[r²SCAN ΔSCF on r²SCAN+rVV10 geometries] α-quartz SiO2(0001) with 9.7 geminal silanols per nm², surface O atom (bonded to H and Si, and to In of the adsorbate; donating an H bond to O; 0.2 Å below the adsorbate-free surface's top heavy atom) beside intact adsorbed InMe3, coverage 0.70 per nm² (remark: its lab check passed, but had no case like this): EB(O 1s) (adsorbate-free surface E_vac = 0, calibrated to one experimental line) = 538.25 eV, XPS chemical shift of O 1s from the substrate component = 0.24 eV, initial-state term of ΔEB(O 1s) relative to the substrate line = 0.20 eV, O 1s final-state shift vs. the substrate line = 0.04 eV